We ran LDA on Mn3WO6 [R-3] (-1% [11-20] uniaxial strain) (remark: not the ground state) and found that its magnetic moment per atom is 1.50 μ_B/atom.
When ilmenite-type LiNbO3 [R-3] (+2.25% [1-100] uniaxial strain) is calculated with GW (G0W0@HSE06), the theoretical Eg (direct) is 6.313 eV. Measurements on unstrained LiNbO3 (R3c) find a smallest direct gap of 4.3 eV (single crystal, 298 K, direct transition).